crystal & space group & functional & remark & magnetic moment [μB/atom] \\
\hline
RhVS₄ & P2₁/m & r²SCAN+rVV10 & - & 0.00 \\
YMn₂AlGe & I4mm & DFT (r2SCAN) & - & 0.00 \\
Mn₃CoNiB₅ & Cmcm & DFT (r2SCAN) & - & 0.00 \\
SrZr2O5 & P1 & DFT (r2SCAN) & - & 0.00 \\
TiFeAl & Cmcm & DFT (PBEsol) & - & 0.29 \\
Ni₃MoO₆ & R3 & DFT (r2SCAN) & - & 0.00 \\
Zn₄SnO₅ & R3̄m & r²SCAN+rVV10 & the magnetic order is undecided & 0.00 \\
BaLaV₂O₆ & I4̄m2 & r²SCAN+U & - & 0.00 \\
Mn6CoIr & I4/mmm & DFT (r2SCAN) & - & 1.00 \\
CuCdSi₃As₅ & Cc & r²SCAN+rVV10 & - & 0.00 \\
Ag₃ScO₃ & P2₁/m & DFT (r2SCAN) & - & 0.00 \\
FeNb₁₁O₁₂ & I4/mmm & DFT (r2SCAN) & - & 0.00 \\
Ga3SbAs2 & I-4m2 & r²SCAN+rVV10 & - & 0.00 \\
ZrTi₂Nb & F4̄3m & DFT (r2SCAN) & - & 0.35 \\
YPaO₄ & P4/mmm & DFT (r2SCAN) & - & 0.00 \\
Cu₃TaO₄ & I4̄ & DFT (r2SCAN) & - & 0.00 \\